DFT results

1. rhombohedral AcBrF2 in R-3m, No. 166: r2SCAN+rVV10 formation energy from the elements -3.89 eV atom⁻¹
2. rhombohedral Ni3CdBiS2 in R-3m, No. 166: GGA-PBEsol formation energy from the elements -0.37 eV atom⁻¹